Simulation summary

crystal; space group; case; theory; remark; result
Ho2ZrOs2Si3; Cmcm; -; DFT-r2SCAN; -; bulk elastic modulus 142 GPa
Mg16Hf15RuN32; P-4m2; -; r²SCANh; the magnetic order is undecided; "maximum local magnetic moment 1.14 Bohr magnetons; μ_0M 0.03 T"
Ni2AlSi; P21; -; DFT-r2SCAN; -; "density 6.25 g/cm3; energy relative to competing phases 12 meV/atom; cohesion energy 4.96 eV/atom; total DOS at the Fermi energy 0.36 per eV per atom"
NdAgCl4; P-1; -; r²SCAN+rVV10 (on a learned potential's structures, which DFT didn't relax again where its forces were small, with any size correction from that potential's own relaxations); -; activation energy for chlorine migration by the vacancy mechanism along the most favourable path 0.37 eV
YZrRe4; P63mc; (10-13) surface; DFT-r2SCAN; -; surface energy 2.69 J/m^2
eta-W3Co3C; -; (111) facet, slab: large; DFT-r2SCAN; -; "r2SCAN-calculated nitrogen adsorption energy ΔE_N -2.11 eV; r2SCAN-calculated oxygen adsorption energy ΔE_O -1.89 eV; E_ads(N) − E_ads(O) (r2SCAN) -0.22 eV"
Na2Co5O10; P1; -; r²SCAN+U+rVV10; -; bulk elastic modulus 87 GPa
InBAs2; I-42d; -; r²SCAN+rVV10; -; calculated bandgap energy 0.92 eV
Zr3Pt2CuInSn2; Imm2; (011) facet; DFT-r2SCAN; may be polar; surface energy 1.96 J/m^2
Sr5Y2Pd17; Cmm2; -; DFT-r2SCAN; -; volume per atom 19.4 Å³/atom
AgTaF8; Cmcm; -; r²SCAN+rVV10; -; volume per atom 13.3 Å³/atom
FeTi6N4; Cmcm; -; DFT-r2SCAN; -; volume per atom 10.8 Å³/atom
RhBi3; Pnma; -; DFT-r2SCAN; -; "shear modulus 14.9 GPa; modulus of elasticity 40 GPa"
AgAlSnSe4; Imma; (100) facet; DFT-r2SCAN; -; surface energy 0.38 J/m^2
CaYGaGeTe2; R-3m; -; r²SCAN+rVV10; -; E_f -1.13 eV/atom
TlIn3P4; P-43m; -; DFT-r2SCAN; -; net magnetization 0.00 μB per atom
Cs2HgSnS4; P21/c; -; r²SCAN+rVV10, Reuss's bound at 300 K; -; bulk modulus (Reuss bound) at 300 K calculated with r²SCAN 12.4 GPa
LiCu3; I4/mmm; (112) facet; RPBE; relaxed again to a volume 9% larger than its try's; "E_ad of O using RPBE -0.03 eV; *CO adsorption energy ΔE from RPBE -0.66 eV; E_ads(O) − E_ads(CO) (RPBE) 0.64 eV"
Na2CdGeO4; I-42m; -; DFT-r2SCAN; -; "density 4.26 g/cm3; energy relative to competing phases 34 meV/atom; cohesion energy 4.03 eV/atom"
Hf2NiSb2; I-42d; -; r²SCAN+rVV10; -; E_f -0.53 eV/atom
Nb4FeGa; P4/mcc; (101) surface; DFT-r2SCAN; -; WF 4.12 eV
Bi14SnTcAs8S12; P3m1; -; DFT-r2SCAN; -; volume per atom 26.8 Å³/atom
RhPt2; I4/mmm; -; r²SCAN+rVV10; -; net magnetization 0.65 μB per atom
KSr2Si3ON5; P21/c; -; DFT-r2SCAN; -; E_f -1.49 eV/atom